Computed values

| Compound | Space group | Case | Theory | Remark | Result |
|---|---|---|---|---|---|
| cubic Si (elemental silicon) | No. 227 | Cr_Si at the 90° Shockley partial, Burgers vector 1/6⟨112⟩, line along ⟨110⟩, glide plane (111), core structure: glide set, with the double-period reconstruction, one defect per 15.4 Å of line | r²SCAN | - | distance between chromium and its closest atom in the bulk, charge 0 2.41 Å; Löwdin atomic charge on Cr in the bulk (q = 0) 0.72 e; Hirshfeld moment on the Cr atom in the bulk crystal (q = 0) 2.75 μB; relaxation volume in the bulk, charge state 0 3.4 Å^3 |
| cubic Cu2O (red copper oxide) | No. 224 | chlorine on the oxygen site paired with the oxygen vacancy (ClO–VO), most stable geometry for each charge state | HSEsol | not checked against measurements | charge-state transition level (1+/0) referenced to the VBM 1.40 eV; d(E_T − E_V)/dp, +1/0 level -65 meV/GPa; pressure dependence of the (+1/0) level depth below E_C, d(E_C − E_T)/dP 88 meV/GPa |
| 2H-molybdenum(IV) selenide | - | gadolinium on the molybdenum site (GdMo) | HSE06 | the carriers may be the host's own; not checked against measurements | zero-phonon line (ZPL) for electron capture at q = 0 1.13 eV; structural relaxation energy after a defect of charge 0 captures an electron 0.03 eV; photoluminescence peak energy for radiative recombination of a conduction-band electron with the defect in charge state 0 1.10 eV; emission FWHM at 300 K for electron capture in charge state 0 0.09 eV |
| clean W(110) surface | - | Cl atom (bonded to 3 W of the surface) of reacted TaCl5 (split into Cl4Ta (on W) and Cl (on W)), θ = 0.88 nm⁻² | RPBE ΔSCF on r2SCAN+rVV10 geometries | not checked against measurements; other products may be lower | ΔE_B(Cl 2p3/2) + Φ(adsorbate-free surface), relative to the average over 5 Cl bonded to Ta in gaseous TaCl5 -1.61 eV |
| wurtzite AlN | P63mc | Ag on Al's site, charge -1, spin 1/2, about C3v symmetry, nucleus: N with 3 Al at 1.86 to 1.87 Å and 1 Ag at 2.14 Å, with the most spin | r2SCAN on HSE06 geometries | in a test radical the isotropic part was over 25% off the all-electron value | ¹⁴N isotropic hyperfine coupling constant 29.1 MHz; nitrogen-14 anisotropic hyperfine parameter (A∥ − a)/2 17.7 MHz |
| third intermediate in the aqueous cleavage of the Si-O bond of SiF3-OSiH3 (a cluster model of SiO2) by water (helped by acetic acid) | - | 3 further explicit waters, etchant at 1 mol/L, associative path; at this point: adduct | B3LYP-D4/C-PCM | - | Si-O bond distance (bond to the leaving group) 1.906 Å |
| cubic lanthanum sesquioxide | No. 206 | tungsten on the lanthanum site (WLa), 24d site, 6-fold O coordination, mean distance 2.45 Å | r2SCAN with HSE06 band edges | spin-orbit coupling matters here, and is left out; less sure for a partly filled d or f shell; r2SCAN misplaces the host's 4f levels; the host's gap may be too narrow | charge-state transition level (0/1−) referenced to the VBM 4.30 eV; charge-state transition level (0/1−) under the CBM 0.62 eV |
| reaction MoO2(acac)2(g) + 1/2 CH3OH(g) → Mo(s) + 13/2 CO(g) + 4 CH4(g) | - | acac: acetylacetonate | rev-vdW-DF2 | this method missed its lab check, putting depositions too far uphill | electronic energy of reaction 7.03 eV; Δ_rG at 200 °C, p_i = 1 bar for every gas -0.16 eV; Δ_rG at 300 °C, p_i = 1 bar for every gas -1.51 eV; Δ_rG at 400 °C, p_i = 1 bar for every gas -2.83 eV |
| SiHCl3* dissociation into SiHCl2* and Cl* on the Si-terminated (112) surface of tetragonal MoSi2 with 14.5 preadsorbed F atoms per nm² | - | simulation cell of 1.24 nm² in the surface plane | harmonic transition-state theory on RPBE//rev-vdW-DF2 | the layer has a lower arrangement that the search missed; the surface itself rearranges; the layer rearranges into a higher form than its reference, and a lower one may exist; may include a further rebuilding of the surface | log10(reaction probability per collision from the gas) at 300 °C, site blocking by the layer ignored -43.8 |
| bare InN(10-10) surface | - | reaction Ga(CH3)3(g) → Ga(CH3)2* + CH3* (dissociative adsorption; Ga(CH3)2 goes to the N atom and CH3 to the In atom) at two top atoms that face each other across a trough (bare In and bare N), 1.61 nm² slab cell | r2SCAN+rVV10 | - | Bader charge of the reacting In atom at the transition state 1.52 e; Bader charge of the reacting N atom at the transition state -1.53 e; Bader charge of the reacting Ga atom at the transition state 1.38 e; Bader charge of the reacting C atom at the transition state -0.47 e |
| S-doped GaSb (F-43m, 6.25% of Sb sites substituted, 1.1×10²¹ cm⁻³) | - | neutral dopant repeated periodically, cell clamped at the dopant-free r2SCAN+rVV10 lattice, SO coupling ignored | r²SCAN | not checked against measurements; the Fermi level is uncertain; the sampled k-points may miss some valleys | E_F − E_CBM 0.836 eV |
| originally bare (1-102) face of alpha-Al2O3 after uptake of 4.1 HBr molecules per square nanometer | - | lateral cell area of 1.22 nm² | rev-vdW-DF2//r2SCAN+rVV10 | - | vacuum potential energy step change from the unmodified surface, relative to the deep-slab potential 1.72 eV |
| tetragonal Al-Hf compound Al3Hf | No. 139 | isolated [100] wire in vacuum, 1.15 nm in diameter,, D022, Al18Hf6 per repeat unit, i.e. 24 atoms | RPBE on rescaled r2SCAN geometries | this method missed its lab check on elements' work functions; partly reconstructed from the ideal cut | WF 3.79 eV |
| layered hexagonal ZnO doped with 33.3 cat% Mn, held flat | - | stress-free, Zn32Mn16O48 SQS supercell, one configuration | HSE06 on r2SCAN+rVV10 geometries | not checked against measurements; an electronic state is unsure; a structure has almost no gap, so the k-mesh may be too coarse; sensitive to the k-mesh or electronic state | relative energy with respect to the wurtzite phase 92.5 meV per formula unit |
| amorphous Ga2O3 | - | O atom (neighbours Ga at 1.88 Å (which has 5 O), Ga at 1.91 Å (6 O), Ga at 1.93 Å (4 O), Ga at 2.32 Å (5 O); 2.46 Å from the defect) at interstitial H (charge -1; as H on metal; nearest metals Ga at 1.6 Å, Ga at 2.8 Å, Ga at 2.9 Å, Ga at 3.0 Å and Ga at 3.2 Å) | LAK on r2SCAN geometries | such values missed their lab check; a learned potential made the glass; usually not the lowest form at this charge | ¹⁷O quadrupole coupling C_Q (eQV_zz/h) 2.02 MHz; asymmetry parameter η of the electric field gradient tensor 0.84 |
| OH⁻-induced Ge–Ge cleavage of Ge(GeH3)(OH)2-GeH3 in water (cluster model for Ge) | - | 2 additional explicit water molecules, 1 M etchant, associative mechanism | ωB97M-V/SMD//B3LYP-D4 | this method missed its lab check | electronic energy of the reactant complex relative to the isolated reactants -54.0 kJ mol⁻¹; electronic energy of the Ge–O bond-forming first transition state with respect to the separated reactants -35.0 kJ mol⁻¹; relative electronic energy of the first intermediate (adduct, separated reactants = 0) -48.7 kJ mol⁻¹; ΔE_el(TS2, Ge–Ge cleavage) vs. separated reactants -19.9 kJ mol⁻¹; electronic energy of the bond-cleaved second intermediate (new substituent at the center) measured from the reactants at infinite separation -27.4 kJ mol⁻¹; relative electronic energy of TS3 (H transfer, separated reactants set to zero) 15.0 kJ mol⁻¹ |